indium sulfide InS [R-3m], atomically thin sheet, thickness of 2 layers by OFR2 => electron affinity 4.54 eV
barium aluminum oxide BaAl<sub>4</sub>O<sub>7</sub> [C2/c] by MACE-MPA-0 (machine-learned potential) => formation energy -3.20 eV/atom
Sc-Ir compound Sc<sub>4</sub>Ir<sub>3</sub> [R-3m], (0001) surface plane, film thickness 21.9 Å by r2SCAN => calculated band gap 0.00 eV
hafnium titanium oxide Hf<sub>2</sub>TiO<sub>6</sub> [P4<sub>2</sub>/mnm], (0 0 1) surface plane, film thickness 14.0 Å by MACE-MPA-0 (machine-learned potential) => surface energy 1.99 J/m2
strontium aluminum tin oxide Sr<sub>3</sub>Al<sub>2</sub>SnO<sub>9</sub> [P-3m1], neutral aluminum vacancy, simulation box of 45 atoms by HSEsol => density of states within about 0.4 eV of the Fermi level 0.475 states/eV per atom
GaAl<sub>3</sub>Zn<sub>4</sub>Ag<sub>4</sub>Te<sub>12</sub> [P1] by r2SCAN (remark: doubtful) => hole mass (harmonic mean over directions) 0.641 m_e
barium silver fluoride BaAgF<sub>5</sub> [P-1], bromine substitutional on fluorine (site 2 of 5), site fraction 1/20 by HISS => calculated widest gap near the Fermi level 4.404 eV, calculated gap between filled and empty levels 3.202 eV
SrCu3O4 [P4/mmm], neutral O vacancy, 32-atom cell, from the pure elements by PBEsol => formation energy 2.18 eV
La-Cu-Ga compound La<sub>2</sub>Cu<sub>3</sub>Ga<sub>6</sub> [P-62m], (10-10) surface plane, film thickness 6.6 Å by PET-OMat-S (machine-learned potential) => surface energy 1.04 J/m2
ZrSnSe4 [C2/m], sheet, 2 layers by rev-vdW-DF2 => calculated band gap 0.00 eV
BiKSSe [R3m], (11-20) surface plane, film thickness 6.2 Å by r²SCAN+rVV10 => ionization energy 4.68 eV
CdBaOPo [P6<sub>3</sub>mc], (11-20) surface plane, film thickness 11.1 Å by r2SCAN => surface energy 0.32 J/m2
Ti2Te [I4/mmm], (101) surface, 13.0 Å film by r²SCAN+SOC => work function 2.71 eV
Ti-Mo compound Ti<sub>4</sub>Mo [P2<sub>1</sub>/m] by PBEsol => elastic Debye temperature 286.6 K; vs observed: Ti0.8Mo0.2 (alloy, bcc (β), Im-3m): Debye temperature 305 K (calorimetric, low-temperature specific heat)
Ba8Rh3Ag [R-3m], neutral Ba vacancy (next to 3 Rh), 24-atom cell by HSE06 => density of states within about 0.4 eV of the Fermi level 0.585 states/eV per atom
Ag-Cu-Al compound AgCu<sub>2</sub>Al [Pmmn], (1 0 0) surface plane, film thickness 4.3 Å by HSEsol (remark: doubtful: it includes the strain energy of another functional's geometry) => surface energy 1.28 J/m2
vacancy-ordered double perovskite Rb2HfCl6 [Fm-3m], neutral H interstitial, 36-atom cell, from the pure elements by r2SCAN (remark: doubtful: it includes the strain energy of another functional's geometry) => formation energy 3.00 eV
titanium germanide Ti<sub>2</sub>Ge, thin (10-10)-oriented layer, ≈12 Å thick, Ti → Ni substitution at the outermost Ti sites by PBEsol => density of states within about 0.2 eV of the Fermi level 1.010 states/eV per atom
BaInVF6 [P3m1] by r²SCAN+D3(BJ)-ATM => calculated widest gap near the Fermi level 1.095 eV, calculated gap between filled and empty levels 1.095 eV
TiSi2-type Al<sub>2</sub>Ru, gallium substitutional on aluminum, site fraction 1/32 by SevenNet-l3i5+D3(BJ) (machine-learned potential) => substitution energy 0.40 eV
ordered Sr<sub>0.2</sub>Ca<sub>0.8</sub>S [C2/m], neutral lithium interstitial, simulation box of 30 atoms by r²SCAN+D4 => calculated widest gap near the Fermi level 2.875 eV, calculated gap between filled and empty levels 0.000 eV
Fr₂NaAlCl₆ [Fm3̄m] by HSE06 => calculated band gap 5.39 eV
Pt-Ni compound Pt<sub>2</sub>Ni [I4/mmm], (1 0 0) surface plane, film thickness 4.1 Å by r2SCAN => mean distance to the nearest neighbour 2.471 Å, distance between the film's outermost nuclei 2.639 Å, shortest distance between two atoms 2.241 Å
potassium lithium antimonide K<sub>2</sub>LiSb [Cmcm], zinc substitutional on lithium, site fraction 1/8 by r2SCAN (remark: doubtful) => substitution energy 1.21 eV